Na2Te5 (C2/m); DFT (r2SCAN); average volume per atom: 34.3 Å³ per atom
triclinic Al2SeSBr2 (P-1, #2); HSE12+SOC; calculated minimum direct band gap: 4.573 eV
tetragonal intermetallic TiPtCu2 (P4/mmm, #123); LAK; density of states N(E) averaged over approximately EF ± 0.2 eV: 1.215 states/eV per atom; average band velocity magnitude at EF: 2.609 10⁵ m/s
monoclinic WO3 (P21/c), at 5 GPa; DFT (LDA); calculated band-gap energy: 1.93 eV; vs experimental value: WO3 (P21/c) at ambient pressure: band gap = 2.7 eV (indirect)
ZrTaMo2 (Fm-3m); DFT (PBEsol); density of states N(E) averaged over approximately EF ± 0.2 eV: 1.129 states/eV per atom; average band velocity magnitude at EF: 5.365 10⁵ m/s; G_VRH: 48.34 GPa; Young's modulus E in the Hill approximation: 134.4 GPa; stiffness matrix element C11: 306.1 GPa; stiffness matrix element C12: 151.2 GPa
monoclinic lithium lanthanum scandium telluride Li2LaScTe4 (P2/m, #10); mTASK; hole conductivity effective mass (directional harmonic mean): 0.567 mₑ
rhombohedral In5P2AsBi2 (R3m, #160); DFT (PBEsol) (remark: without LO-TO splitting); top zone-centre optical mode: 305 1/cm
V3CrSe8 (P-3m1); r²SCAN+rVV10; average volume per atom: 20.5 Å³ per atom
cubic intermetallic TiIn6 (Fm-3m, #225), at the lattice parameters of ZrIn6; rMS-RPBEl (remark: doubtful); magnetic moment: 0.06 μB per atom
triclinic CsAlC2S2O4 (P-1, #2); hybrid DFT (HSE06); average volume per atom: 17.9 Å³ per atom
monoclinic MgPb4TeS3Se (Cm, #8); PET-OMAD-S (machine-learned potential); formation energy per atom: -0.63 eV per atom
Sc2S2Se (Immm), +1% uniaxial strain along [001]; DFT (r2SCAN); distance from Sc to its farthest first-shell neighbor: 2.707 Å; strain averaged over the two transverse directions: -0.174 %
monoclinic titanium niobium nitride TiNb5N3 (Cm, #8); DFT (r2SCAN); average nearest-neighbor distance at the 3-coordinate Ti site: 2.110 Å
r-boron nitride (R3m, #160), under uniaxial strain of -1% in the [11-20] direction; r²SCAN+rVV10; strain averaged over the two transverse directions: 0.095 %
tetragonal scandium orthotantalate (ScTaO4) (I4_1/a, #88); PBE0; calculated band-gap energy: 6.27 eV
cubic intermetallic Zn3Al (Pm-3m, #221); DFT (LDA); density of states N(E) averaged over approximately EF ± 0.4 eV: 0.310 states/eV per atom
rhombohedral Pb2TeBr2 (R-3m, #166), at the lattice parameters of Pb2SeBr2; r²SCAN+rVV10; calculated band-gap energy: 1.99 eV
rhombohedral ordered Ge0.375Si0.625 (R3m, #160), under uniaxial strain of +1.6% in the [0001] direction; DFT (PBEsol); E_strained − E_unstrained: 2.718 meV per atom; σ_uniaxial (tensile > 0): 2.590 GPa
rhombohedral CsClF6 (R-3, #148), (0001) biaxial strain, ε = -1.6%; r²SCAN+D3(BJ)-ATM; lowest zone-centre optic mode frequency (negative when imaginary): 71.60 1/cm; mean electronic dielectric constant ε∞: 2.506; direction-averaged n(0): 1.583; double refraction (ne − no): 0.009
Sr2HgI4 (R-3m), on the lattice of Ca2HgI4; hybrid DFT (HSE06); calculated band-gap energy: 3.61 eV
monoclinic Na2CdSnSe2S2 (C2, #5); DFT (r2SCAN); static relative permittivity: 7.7
SiN2 (Pa-3), +1% uniaxial strain along [111]; DFT (r2SCAN) (remark: without LO-TO splitting); top zone-centre optical mode: 1014 1/cm
cubic NaRa2O6I (Fm-3m, #225); r²SCAN+D3(BJ); formation energy per atom: -2.04 eV per atom
tetragonal ordered AlP0.5As0.25Sb0.25 (I-42m, #121); revM11; calculated minimum direct band gap: 5.830 eV
rhombohedral strontium bismuth zirconium oxide SrBi2ZrO6 (R3, #146); DFT (PBEsol); bulk modulus K: 88 GPa
rhombohedral scandium aluminum germanide Sc2Al3Ge (R-3m, #166); hybrid DFT (HSE06) (remark: without LO-TO splitting); top zone-centre optical mode: 454 1/cm
trigonal LiScSeTe (P3m1, #156); r²SCAN+rVV10 (remark: doubtful: it includes the strain energy of another functional's geometry); formation energy per atom: -1.57 eV per atom
tetragonal intermetallic MgYAgAu (I4/mmm, #139); hybrid DFT (HSE06); bulk modulus K: 72 GPa
rhombohedral ordered ZnS0.4Se0.4Te0.2 (R3m, #160); Stillinger-Weber (force field); bulk modulus K: 91 GPa
orthorhombic intermetallic LaSn (Cmcm, #63); MACE-MPA-0 (machine-learned potential); average volume per atom: 32.2 Å³ per atom
trigonal hafnium zirconium molybdenum telluride HfZrMoTe6 (P3m1, #156); DFT (r2SCAN); density of states N(E) averaged over approximately EF ± 0.2 eV: 0.376 states/eV per atom
Cd5S4Se (Cm), +4.5% uniaxial strain along [010]; DFT (r2SCAN); average volume per atom: 26.3 Å³ per atom